DFT results

With MACE-MPA-0 (machine-learned potential), we obtain for Ti<sub>2</sub>AuAg (#51) a formation energy of -0.25 eV per atom. Calculations on AuPd<sub>2</sub>NiSn<sub>2</sub> (#156) with r2SCAN yield an a of 4.473 angstrom, a lattice parameter c of 5.734 angstrom, a calculated density of 11.79 g/cm3 and a mean nearest-neighbour distance of 2.669 angstrom. With HSE06, we obtain for Sc<sub>5</sub>InTe<sub>4</sub> (#87) (at 0.5 GPa) a density of states within about 0.2 eV of the Fermi energy of 0.365 states/eV per atom. With PET-MAD-S 1.6 (machine-learned potential), we obtain for Ti4InSiN2 (P-6m2) a min. optical phonon freq. at Γ (imag. as negative) of 83.80 1/cm. Calculations on Sr<sub>2</sub>VO<sub>4</sub> (#139) (in the Sr<sub>2</sub>SiO<sub>4</sub> lattice) with PBEsol yield a density of states within about 0.2 eV of the Fermi energy of 0.293 states/eV per atom, a spin polarization around the Fermi energy of 79.79 % and a largest atomic spin magnetic moment of 0.721 μ_B. Calculations on Sn<sub>2</sub>Ge<sub>2</sub>SeTe<sub>3</sub> (#6) (uniaxial strain ε = +0.8% along [010]) with r²SCAN+rVV10 yield an average volume per atom of 29.2 Å^3/atom. Calculations on FeCo<sub>3</sub>Ge (#63) (at 2 GPa) with SevenNet-l3i5 (machine-learned potential) yield an average volume per atom of 11.4 Å^3/atom. Calculations on WTi<sub>4</sub>C<sub>5</sub> (#160) with PET-OMAD-S (machine-learned potential) yield an average volume per atom of 11.4 Å^3/atom. Calculations on CuB₂GeO₆ (R-3) with r2SCAN yield a formation energy of -1.95 eV per atom. Calculations on Mg4RuAu3 (P4/mmm) with PBEsol+SOC (remark: doubtful: it includes the strain energy of another functional's geometry) yield a formation energy of -0.37 eV per atom. Calculations on CaBiSbB<sub>2</sub>O<sub>7</sub> (#146) with MACE-MPA-0 (machine-learned potential) yield a B<sub>0</sub> of 91 GPa. Calculations on LaCoSn6 (P4/mmm) with r2SCAN yield a calculated density of 7.185 g/cm3, a mean nearest-neighbour distance of 2.879 angstrom, an a of 4.470 angstrom, a lattice parameter c of 10.53 angstrom and an average Sn-site bond length (first coordination sphere) of 3.066 angstrom. Calculations on C<sub>6</sub>FI<sub>2</sub>N<sub>3</sub>O<sub>6</sub> (#5) (at 0.5 GPa) with HSE06+D3 yield an average volume per atom of 16.0 Å^3/atom. With HSE06, we obtain for MgPbP<sub>2</sub> (#122) (uniaxial strain ε = +1.6% along [001]) a calculated VBM–CBM gap of 1.12 eV. With SCAN+rVV10, we obtain for NpBi<sub>2</sub> (#64) a calculated VBM–CBM gap of 0.00 eV. Calculations on potassium tetrachlorozincate (#12) with SevenNet-0+D3(BJ) (machine-learned potential) yield a formation energy of -1.77 eV per atom. With PET-OMat-S (machine-learned potential), we obtain for W<sub>2</sub>RuNi (#123) an elastic modulus C<sub>44</sub> of 163.4 GPa and a Poisson's ratio (Voigt–Reuss–Hill average) of 0.309. Calculations on C6H7N3O3 (P21/c) (+1.6% biaxial strain in the (001) plane, other dimensions held) with r²SCAN+D3(BJ) (remark: doubtful) yield an electron effective mass m* of 4.44 m_e. Calculations on InAl3P3N (Pmm2) with r2SCAN yield a calculated density of 3.415 g/cm3, a mean nearest-neighbour distance of 2.244 angstrom, an a of 3.764 angstrom, a lattice parameter b of 3.766 angstrom, a lattice parameter c of 10.38 angstrom and a ⟨d⟩ from the N site to its 4 NNs of 2.045 angstrom. With LDA, we obtain for C<sub>30</sub>H<sub>16</sub>N<sub>9</sub> (#2) (at 2 GPa) a magnetization M of 0.00 μ_B/atom. With PBEsol, we obtain for Ca<sub>2</sub>LaPt<sub>2</sub>PdGa<sub>3</sub> (#38) (at 3 GPa) an average volume per atom of 19.3 Å^3/atom. Calculations on Sr<sub>2</sub>GeS<sub>4</sub> (#11) with HSE06 yield a calculated VBM–CBM gap of 3.52 eV. Calculations on Cd<sub>5</sub>Ir<sub>6</sub>Al (#71) with PBEsol yield a B<sub>0</sub> of 190 GPa. Calculations on post-aragonite CaCO3 (Pmmn) (at 8 GPa) with AM05 yield a hole effective mass (harmonic mean over directions) of 1.321 m_e.